DFT results

SrRuO3 (I4/mcm), -0.5% biaxial strain in the (110) plane | TASK | total magnetic moment per atom: 0.41 Bohr magnetons per atom [experiment: unstrained SrRuO3 (orthorhombic): saturation moment per atom 0.28 μB (low temperature)]